## aluminium arsenide (AlAs)
PET-OMAD-S (machine-learned potential) results
average lattice thermal conductivity at 300 K: 64.72 W/m-K
isotropic average of the lattice thermal conductivity tensor at 300 K in the absence of isotopic disorder: 64.72 W/m-K
expt.: thermal conductivity 84 W/(m K) (sphalerite, 300 K)